Calculated properties

compound & case & method & remark & thermodynamic threshold (T = 0 K) [eV] \\
\hline
gas-phase dissociative electron attachment e⁻ + MoO2Me → Mo(O)Me + O⁻ & - & ωB97M-V//ωB97X-D3(BJ) & not checked against measurements & 4.89 \\
process CHF$_2$I(g) + e⁻ → CHFI(g) + F⁺(g) + 2e⁻ & - & r2SCAN-D4//ωB97X-D3(BJ) & - & 22.36 \\
gas-phase dissociative electron attachment e⁻ + BMe3 → BMe2 + CH3⁻ & - & PBE0-D3(BJ)//ωB97X-D3(BJ) & not checked against measurements & 4.37 \\
gas-phase DEA reaction SeHCl + e⁻ → SeCl⁻ + H & - & CCSD(T)//ωB97X-D3(BJ) & not checked against measurements & 0.58 \\
gas-phase dissociative electron attachment e⁻ + Ge(SMe)4 → Ge(SMe)3⁻ + SMe & - & B2GP-PLYP-D3(BJ)//ωB97X-D3(BJ) & not checked against measurements & 0.53 \\
gas-phase dissociative electron attachment e⁻ + V(NMe2)2 → V(NMe2)⁻ + NMe2 & - & B2GP-PLYP-D3(BJ)//ωB97X-D3(BJ) & not checked against measurements & 2.71 \\
gas-phase dissociative attachment (e + HfCl$_2$(OH)$_2$ → OH⁻ + HfCl$_2$(OH)) & - & ωB97M-V//ωB97X-D3(BJ) & not checked against measurements & 4.04 \\
the gas-phase dissociative electron attachment e⁻ + PtOBr → PtBr + O⁻ & - & PBE0-D3(BJ)//ωB97X-D3(BJ) & not checked against measurements; a ground state's spin is unsure & 2.51 \\
gas-phase electron–PO(OH)$_2$ collision process yielding the P(OH)$_2$⁺ fragment ion, a neutral O atom and 2 free electrons & - & PBE0-D3(BJ)//ωB97X-D3(BJ) & not checked against measurements & 12.59 \\
SiFI2 + H⁺ + 2e⁻ channel in the electron ionization of gas-phase SiHFI2 & - & ωB97M-V//ωB97X-D3(BJ) & not checked against measurements & 17.19 \\
electron-impact ion-pair formation from gas-phase SeBr$_3$ giving SeBr$_2$⁺ and Br⁻ & - & CCSD(T)//ωB97X-D3(BJ) & not checked against measurements & 6.30 \\
TiI2⁺ + I + 2e⁻ channel in electron ionization of gaseous TiI3 & - & B2GP-PLYP-D3(BJ)//ωB97X-D3(BJ) & not checked against measurements; includes a large, rough spin-orbit shift & 10.78 \\
gas-phase dissociative ionization e⁻ + ZnCl2(py) → ZnCl(py)⁺ + Cl + 2 e⁻ & py: pyridine & ωB97M-V//ωB97X-D3(BJ) & not checked against measurements & 10.35 \\
gas-phase dissociative electron attachment e⁻ + InMe2(OSiMe3) → InMe(OSiMe3)⁻ + CH3 & - & ωB97M-V//ωB97X-D3(BJ) & not checked against measurements & 0.74 \\
the gas-phase dissociative ionization e⁻ + LaOCl → LaO + Cl⁺ + 2 e⁻ & - & CCSD(T)//ωB97X-D3(BJ) & not checked against measurements & 17.69 \\
gas-phase dissociative ionization e⁻ + CrO2Me2 → Cr(O)Me2⁺ + O + 2 e⁻ & - & CCSD(T)//ωB97X-D3(BJ) & not checked against measurements; some of this molecule's thresholds have a large triples correction; spin-contaminated & 13.92 \\
gas-phase dissociative attachment (e + V(NH$_2$)$_4$ → NH$_2$⁻ + V(NH$_2$)$_3$) & - & r2SCAN-D4//ωB97X-D3(BJ) & not checked against measurements & 2.88 \\
gas-phase dissociative electron attachment e⁻ + SnMeCl3 → SnMeCl2⁻ + Cl & - & ωB97M-V//ωB97X-D3(BJ) & not checked against measurements & 0.66 \\
gas-phase DEA reaction HCOF + e⁻ → HCO⁻ + F & - & r2SCAN-D4//ωB97X-D3(BJ) & not checked against measurements & 4.90 \\
e + Sb(OH)$_3$ → OH + Sb(OH)$_2$+ + 2e (dissociative ionization, gas phase) & - & r2SCAN-D4//ωB97X-D3(BJ) & not checked against measurements & 11.17 \\
gas-phase dissociative ionization e⁻ + ZrCl4(PMe3) → ZrCl3(PMe3)⁺ + Cl + 2 e⁻ & - & r2SCAN-D4//ωB97X-D3(BJ) & not checked against measurements & 10.52 \\
gas-phase DEA reaction Zr(O)H$_2$ + e⁻ → ZrH$_2$⁻ + O & - & r2SCAN-D4//ωB97X-D3(BJ) & not checked against measurements & 7.22 \\
reaction RuF(NH2)(g) + e⁻ → Ru(NH2)⁺(g) + F⁻(g) + e⁻ & - & ωB97M-V//ωB97X-D3(BJ) & not checked against measurements & 8.90 \\
the gas-phase dissociative electron attachment e⁻ + CoI → Co + I⁻ & - & B2GP-PLYP-D3(BJ)//ωB97X-D3(BJ) & not checked against measurements & -0.08 \\
gas-phase dissociative electron attachment e⁻ + SiF(OMe)3 → SiF(OMe)2⁻ + OCH3 & - & B2GP-PLYP-D3(BJ)//ωB97X-D3(BJ) & not checked against measurements & 3.73 \\
the gas-phase dissociative electron attachment e⁻ + LaMeCl2 → LaCl2⁻ + CH3 & - & B2GP-PLYP-D3(BJ)//ωB97X-D3(BJ) & not checked against measurements & 1.39 \\
the gas-phase dissociative ionization e⁻ + Ni(CO)2(PH3) → Ni(CO)2 + PH3⁺ + 2 e⁻ & - & CCSD(T)//ωB97X-D3(BJ) & not checked against measurements; some of this molecule's thresholds have a large triples correction & 11.03 \\
gas-phase dissociative ionization e⁻ + nacnac → CH3NC(CH3)CHCCH3⁺ (rearranged) + NMe + 2 e⁻ & parent molecule: the neutral radical of the N,N'-dimethyl-2,4-pentanediiminato ligand & ωB97M-V//ωB97X-D3(BJ) & not checked against measurements & 9.19 \\
the gas-phase dissociative ionization e⁻ + Se(iPr) → Se + iPr⁺ + 2 e⁻ & - & CCSD(T)//ωB97X-D3(BJ) & not checked against measurements & 9.94 \\
gas-phase dissociative ionization e⁻ + RuCpCl(CO) → RuCl(CO)⁺ + Cp + 2 e⁻ & - & ωB97M-V//ωB97X-D3(BJ) & not checked against measurements & 12.48 \\
gas-phase DEA reaction AsCl$_2$ + e⁻ → AsCl⁻ + Cl & - & PBE0-D3(BJ)//ωB97X-D3(BJ) & not checked against measurements & 1.96 \\
gas-phase dissociative electron attachment e⁻ + Zn(allyl)2 → Zn(allyl)⁻ + allyl & - & B2GP-PLYP-D3(BJ)//ωB97X-D3(BJ) & not checked against measurements & 1.17 \\